First-principles data

| Formula | System | Method | Remark | Initial-state Zn 1s core-level shift (CLS) from the mean Zn binding energy in the defect-free film [eV] | Zn 1s BE shift (initial state only, same atom, defective minus pristine) [eV] |
|---|---|---|---|---|---|
| amorphous InGaZnO4 quenched at 270 K/ps | Zn atom (bonded to 3 O; to 4 O without the defect; 2.34 Å from the defect) at an O vacancy holding two H (charge 0; as two H on metals; the missing O was bonded to 2 In, 1 Ga and 1 Zn; nearest metals Ga at 1.8 Å, In at 2.2 Å, In at 2.3 Å, Zn at 2.3 Å and In at 3.6 Å) | r2SCAN meta-GGA | not checked against measurements; a learned potential made the glass; with the core hole its sign may differ | 0.93 | 0.88 |
| amorphous In-Zn-O with In:Zn = 1:3 | Zn atom (bonded to 4 O; 3.24 Å from the defect) at interstitial H (charge -1; as H on metal; nearest metals Zn at 1.7 Å, Zn at 1.7 Å, Zn at 2.6 Å, In at 3.0 Å and Zn at 3.1 Å) | r2SCAN meta-GGA | not checked against measurements; a learned potential made the glass; usually not the lowest form at this charge; includes a lasting rearrangement of the glass; without the cell's charged background, about 0.2 eV higher per unit of positive charge; with the core hole its sign may differ | -0.22 | 0.07 |
| amorphous In-Zn-O with In:Zn = 1:2 | Zn atom (neighbours O at 1.90, 1.91 and 1.95 Å; H at 1.85 Å; nearest metal In at 3.04 Å; 1.85 Å from the defect) at an O vacancy holding two H (charge +2; as one H on metal and a hydroxyl; the missing O was bonded to 2 In and 2 Zn; nearest metals Zn at 1.9 Å, In at 2.0 Å, In at 2.3 Å, Zn at 3.0 Å and Zn at 3.5 Å) | r2SCAN meta-GGA | not checked against measurements; a learned potential made the glass; without the cell's charged background, about 0.2 eV higher per unit of positive charge; with the core hole its sign may differ | 0.61 | 0.65 |
| amorphous In-Ga-Zn-O (In:Ga:Zn = 2:1:2) | Zn atom (bonded to 4 O; 3.19 Å from the defect) at an O vacancy (charge +2; the missing O was bonded to 1 Ga and 3 Zn; nearest metals Ga at 2.1 Å, Zn at 2.2 Å, Zn at 2.3 Å, Zn at 2.7 Å and Zn at 3.2 Å) | r2SCAN meta-GGA | not checked against measurements; a learned potential made the glass; includes a lasting rearrangement of the glass; without the cell's charged background, about 0.2 eV higher per unit of positive charge; with the core hole its sign may differ | 0.39 | 0.20 |
| amorphous In-Ga-Zn-O (In:Ga:Zn = 4:2:3) | Zn atom (bonded to 5 O; 3.69 Å from the defect) at an O vacancy (charge 0; the missing O was bonded to 4 In; nearest metals In at 2.2 Å, In at 2.2 Å, In at 2.4 Å, In at 2.4 Å and In at 3.1 Å) | r2SCAN meta-GGA | not checked against measurements; a learned potential made the glass; with the core hole its sign may differ | 0.25 | 0.67 |
| amorphous Ga-Zn oxide (Ga:Zn = 1:2) | Zn atom (neighbours O at 1.91, 1.92, 1.98 and 2.31 Å; nearest metal Ga at 2.78 Å; 2.52 Å from the defect) at an O vacancy (charge +2; the missing O was bonded to 1 Ga and 2 Zn; nearest metals Zn at 2.5 Å, Zn at 2.5 Å, Ga at 2.9 Å, Ga at 3.1 Å and Ga at 3.4 Å) | r2SCAN meta-GGA | not checked against measurements; a learned potential made the glass; includes a lasting rearrangement of the glass; without the cell's charged background, about 0.2 eV higher per unit of positive charge; with the core hole its sign may differ | 0.66 | 0.86 |
| amorphous In-Zn-O with In:Zn = 5:1 | Zn atom (bonded to 4 O; to 5 O without the defect; 2.49 Å from the defect) at an O vacancy holding one H (charge +1; as H on metal; the missing O was bonded to 3 In and 1 Zn; nearest metals In at 2.0 Å, Zn at 2.5 Å, In at 2.6 Å, In at 2.8 Å and In at 3.0 Å) | r2SCAN meta-GGA | not checked against measurements; a learned potential made the glass; without the cell's charged background, about 0.2 eV higher per unit of positive charge; with the core hole its sign may differ | 0.88 | 0.75 |
| amorphous In-Ga-Zn oxide (In:Ga:Zn = 1:1:2) | Zn atom (bonded to 4 O; 3.85 Å from the defect) at an O vacancy holding two H (charge +2; as one H on metal and a hydroxyl; the missing O was bonded to 1 In and 3 Zn; nearest metals Zn at 2.0 Å, Zn at 2.0 Å, In at 2.1 Å, Zn at 2.4 Å and Zn at 3.6 Å) | r2SCAN meta-GGA | not checked against measurements; a learned potential made the glass; without the cell's charged background, about 0.2 eV higher per unit of positive charge; with the core hole its sign may differ | 0.01 | 0.07 |
| amorphous In-Ga-Zn-O (In:Ga:Zn = 2:3:1) | Zn atom (bonded to 4 O; 3.79 Å from the defect) at interstitial H (charge -1; as H on metal; nearest metals Ga at 1.5 Å, Ga at 1.9 Å, Ga at 3.1 Å, Ga at 3.6 Å and In at 3.8 Å) | r2SCAN meta-GGA | not checked against measurements; a learned potential made the glass; usually not the lowest form at this charge; includes a lasting rearrangement of the glass; without the cell's charged background, about 0.2 eV higher per unit of positive charge; with the core hole its sign may differ | -0.26 | -0.65 |
| amorphous Ga-Zn oxide (Ga:Zn = 1:5) | Zn atom (bonded to 4 O; 3.21 Å from the defect) at interstitial H (charge -1; as H on metal; nearest metals Zn at 1.6 Å, Zn at 1.7 Å, Zn at 3.2 Å, Zn at 3.2 Å and Zn at 3.2 Å) | r2SCAN meta-GGA | not checked against measurements; a learned potential made the glass; usually not the lowest form at this charge; without the cell's charged background, about 0.2 eV higher per unit of positive charge; with the core hole its sign may differ | -0.54 | -0.06 |
| amorphous In-Zn-O with In:Zn = 2:1 | Zn atom (bonded to 4 O; 3.95 Å from the defect) at an O vacancy holding one H (charge +1; as H on metal; the missing O was bonded to 3 In and 1 Zn; nearest metals Zn at 2.2 Å, In at 2.2 Å, In at 2.3 Å, In at 2.3 Å and Zn at 3.4 Å) | r2SCAN meta-GGA | not checked against measurements; a learned potential made the glass; without the cell's charged background, about 0.2 eV higher per unit of positive charge; with the core hole its sign may differ | 0.22 | -0.12 |
| amorphous In-Zn oxide (In:Zn = 1:1) | Zn atom (bonded to 4 O; 2.96 Å from the defect) at interstitial H (charge -1; as H on metal; nearest metals In at 1.8 Å, Zn at 2.3 Å, Zn at 2.7 Å, Zn at 2.9 Å and Zn at 3.0 Å) | r2SCAN meta-GGA | not checked against measurements; a learned potential made the glass; usually not the lowest form at this charge; includes a lasting rearrangement of the glass; without the cell's charged background, about 0.2 eV higher per unit of positive charge; with the core hole its sign may differ | -0.05 | -0.04 |
| amorphous In-Ga-Zn-O (In:Ga:Zn = 1:3:6) | Zn atom (with a share of the trapped electrons; neighbours O at 1.97, 1.98 and 2.02 Å; nearest metal Zn at 2.34 Å; 3.72 Å from the defect) at interstitial H (charge -1; as a hydroxyl; nearest metals Zn at 2.4 Å, Zn at 2.5 Å, Ga at 2.8 Å, Ga at 2.9 Å and Zn at 2.9 Å) | r2SCAN meta-GGA | not checked against measurements; a learned potential made the glass; it may ionize in a larger cell; metals trap two of the electrons, and in HSE06 such forms are almost never as stable as charge +1; without the cell's charged background, about 0.2 eV higher per unit of positive charge; with the core hole its sign may differ | -0.01 | 0.27 |
| amorphous In-Ga-Zn-O (In:Ga:Zn = 1:1:4) | Zn atom (with a share of the trapped electrons; neighbours O at 1.98, 2.03 and 2.03 Å; nearest metal Zn at 2.52 Å; 1.76 Å from the defect) at an O vacancy (charge 0; the missing O was bonded to 4 Zn; nearest metals Zn at 1.5 Å, Zn at 1.8 Å, Zn at 1.9 Å, Zn at 3.2 Å and Zn at 3.3 Å) | r2SCAN meta-GGA | not checked against measurements; a learned potential made the glass; with the core hole its sign may differ | 0.68 | 0.76 |
| amorphous In-Ga-Zn-O (In:Ga:Zn = 5:1:6) | Zn atom (bonded to 5 O; to 4 O without the defect; 2.52 Å from the defect) at interstitial H (charge -1; as a hydroxyl; nearest metals Zn at 2.4 Å, Zn at 2.5 Å, In at 2.5 Å, Zn at 2.5 Å and In at 2.9 Å) | r2SCAN meta-GGA | not checked against measurements; a learned potential made the glass; metals trap two of the electrons, and in HSE06 such forms are almost never as stable as charge +1; includes a lasting rearrangement of the glass; without the cell's charged background, about 0.2 eV higher per unit of positive charge; with the core hole its sign may differ | 0.13 | 0.36 |
| amorphous In-Ga-Zn-O (In:Ga:Zn = 5:1:3) | Zn atom (bonded to 3 O; to 4 O without the defect; 1.77 Å from the defect) at an O vacancy (charge 0; the missing O was bonded to 2 In and 2 Zn; nearest metals In at 1.4 Å, Zn at 1.8 Å, Zn at 2.6 Å, In at 2.6 Å and Zn at 3.1 Å) | r2SCAN meta-GGA | not checked against measurements; a learned potential made the glass; with the core hole its sign may differ | 0.39 | 0.78 |
| amorphous In-Ga-Zn-O (In:Ga:Zn = 3:2:1) | Zn atom (bonded to 4 O; 3.99 Å from the defect) at an O vacancy holding two H (charge +2; as one H on metal and a hydroxyl; the missing O was bonded to 2 In and 1 Zn; nearest metals In at 1.9 Å, Zn at 2.3 Å, In at 2.6 Å, Ga at 2.9 Å and Ga at 3.3 Å) | r2SCAN meta-GGA | not checked against measurements; a learned potential made the glass; without the cell's charged background, about 0.2 eV higher per unit of positive charge; with the core hole its sign may differ | 0.53 | 0.01 |
| amorphous In-Zn-O with In:Zn = 1:5 | Zn atom (bonded to 4 O; 3.95 Å from the defect) at an O vacancy holding one H (charge -1; as H on metal; the missing O was bonded to 4 Zn; nearest metals Zn at 1.8 Å, Zn at 1.9 Å, Zn at 2.2 Å, Zn at 2.8 Å and Zn at 3.4 Å) | r2SCAN meta-GGA | not checked against measurements; a learned potential made the glass; it may ionize in a larger cell; metals trap two of the electrons, and in HSE06 such forms are almost never as stable as charge +1; without the cell's charged background, about 0.2 eV higher per unit of positive charge; with the core hole its sign may differ | 0.10 | -0.11 |
| amorphous In-Ga-Zn-O (In:Ga:Zn = 2:1:1) | Zn atom (bonded to 4 O; 2.77 Å from the defect) at interstitial H (charge +1; as a hydroxyl; nearest metals Ga at 2.3 Å, Zn at 2.5 Å, In at 2.7 Å, Ga at 2.7 Å and Zn at 2.8 Å) | r2SCAN meta-GGA | not checked against measurements; a learned potential made the glass; without the cell's charged background, about 0.2 eV higher per unit of positive charge; with the core hole its sign may differ | 0.23 | 0.10 |
| amorphous Ga-Zn oxide (Ga:Zn = 5:1) | Zn atom (bonded to 5 O; 2.54 Å from the defect) at interstitial H (charge +1; as a hydroxyl; nearest metals Ga at 2.5 Å, Ga at 2.5 Å, Zn at 2.5 Å, Zn at 2.5 Å and Ga at 2.6 Å) | r2SCAN meta-GGA | not checked against measurements; a learned potential made the glass; includes a lasting rearrangement of the glass; without the cell's charged background, about 0.2 eV higher per unit of positive charge; with the core hole its sign may differ | -0.07 | -0.10 |